Calculated properties

According to HSE06 hybrid DFT, a neutral Sc vacancy defect (site 1 of 7) in orthorhombic Sc14HfTi (Amm2) (periodic cell with 32 atoms) has a N(E) within ~0.4 eV of EF of 1.162 states/eV per atom.
At the GGA-PBEsol level, a Ga substitutional on Zn (6-fold site) in orthorhombic Zn2VO4 (Imma) (substituted fraction x = 1/8) shows a N(E) within ~0.4 eV of EF of 0.373 states/eV per atom, a spin polarization near EF of 91.03 %, a cell spin magnetic moment of 4.998 Bohr magnetons and a highest spin magnetic moment among all atomic sites of 1.002 Bohr magnetons.
According to vdW-DF-cx, monoclinic Ti2Nb3Ta2C7 (Cm) has a N(E) within ~0.4 eV of EF of 0.338 states/eV per atom.
At the rMS-RPBEl level, B substituting for C (next to 6 V) in VTaCSi (P-3m1) (1 in 8) shows a N(E) within ~0.4 eV of EF of 0.408 states/eV per atom.
According to OFR2, Cd substituting for Pd (7-fold site) in Sr3PtPd8 (C2/m) (1 in 24) has a N(E) within ~0.4 eV of EF of 0.611 states/eV per atom.
According to r2SCAN meta-GGA, Co substituting for Pt in Pt2Ni3 (R-3m) (1 in 14) has a N(E) within ~0.4 eV of EF of 0.868 states/eV per atom, a spin polarization near EF of -62.48 %, a cell spin magnetic moment of 23.04 Bohr magnetons and a highest spin magnetic moment among all atomic sites of 2.054 Bohr magnetons.
At the GAM level, K2FeRuO6 (R-3m) shows a N(E) within ~0.4 eV of EF of 0.483 states/eV per atom, a spin polarization near EF of 1.25 % and a highest spin magnetic moment among all atomic sites of 3.415 Bohr magnetons.
According to optB88-vdW, BaAgSn (P4/nmm) has a N(E) within ~0.4 eV of EF of 0.684 states/eV per atom.
According to r2SCAN meta-GGA, a Cr substitutional on Fe in a sheet of Fe2Ga2S5 (substituted fraction x = 1/8) (remark: not the ground state; doubtful: the cells may be in different spin or electronic states, so their differences needn't come from the stated change) has a N(E) within ~0.4 eV of EF of 0.431 states/eV per atom.
According to r2SCAN meta-GGA, monoclinic Nb6Mo5Rh (C2/m) has a N(E) within ~0.4 eV of EF of 0.566 states/eV per atom.
According to GGA-PBEsol, tetragonal SnGe3 (I-42d) has a N(E) within ~0.4 eV of EF of 0.063 states/eV per atom.
At the r2SCAN+rVV10 level, Y5Ru2Ga (Fmmm) shows a N(E) within ~0.4 eV of EF of 0.715 states/eV per atom.